Compound  Space group  Case  Method  Remark  Result
Nb3Co3GeSi2  P-6, No. 174  substitutional Ga on the Si site (next to 3 Co and 6 Nb), 25% Ga doping  DFT-PBEsol  -  net spin magnetic moment per cell 2.2 μ_B; maximum spin magnetic moment on a single atom 0.372 μ_B
wurtzite ZnO  P63mc  Rh substituting for Zn, 1 in 18  DFT-PBEsol  -  net spin magnetic moment per cell 3.075 μ_B; maximum spin magnetic moment on a single atom 2.058 μ_B
CsKCdPb  Ama2  Ga substituting for Pb, 1 in 8  DFT-HSE06  -  net spin magnetic moment per cell 1 μ_B; maximum spin magnetic moment on a single atom 0.166 μ_B
CsK4CuO2Se  P4/mmm, No. 123  substitutional Zn on the Cu site, site fraction 1/4  DFT-HSE06  doubtful  net spin magnetic moment per cell 1 μ_B
ordered W0.25Mo0.75S0.5Te1.5  Cm, No. 8  neutral Te vacancy (site 5 of 6), 24 atoms/cell  r2SCAN+rVV10  doubtful  net spin magnetic moment per cell 0.222 μ_B; maximum spin magnetic moment on a single atom 0.125 μ_B
ScPdNi2  P4/mmm  neutral Ni vacancy, 32-atom cell  DFT-PBEsol  doubtful  net spin magnetic moment per cell 2.406 μ_B
Ba3Hf2O7  I4/mmm, No. 139  substitutional Lu on the Hf site, site fraction 1/4  RS-DDH  doubtful  net spin magnetic moment per cell 1 μ_B
Y3SbO7  Cmcm, No. 63  substitutional Ir on the Sb site, site fraction 1/4  EV93  -  net spin magnetic moment per cell 1.998 μ_B; maximum spin magnetic moment on a single atom 1.240 μ_B
InAl5As3Sb3  P3m1, No. 156  substitutional Pb on the In site, site fraction 1/4  N12  doubtful: the moment doesn't fit the electron count, so bands are partly filled on this k-mesh  net spin magnetic moment per cell 0.556 μ_B; maximum spin magnetic moment on a single atom 0.061 μ_B
BaRuO4  P21/c  S substituting for O (site 4 of 4), 1 in 16  DFT-PBEsol  doubtful: the cell isn't fully relaxed  net spin magnetic moment per cell 6 μ_B; maximum spin magnetic moment on a single atom 0.849 μ_B
Li2MnTeO6  R3  Nb substituting for Te, 1 in 4  DFT-r2SCAN  -  net spin magnetic moment per cell 11 μ_B; maximum spin magnetic moment on a single atom 2.611 μ_B
Ga2Se2Te  I41md, No. 109  substitutional Ag on the Ga site, site fraction 1/12  DFT-r2SCAN  doubtful: the moment doesn't fit the electron count, so bands are partly filled on this k-mesh  net spin magnetic moment per cell 0.672 μ_B; maximum spin magnetic moment on a single atom 0.313 μ_B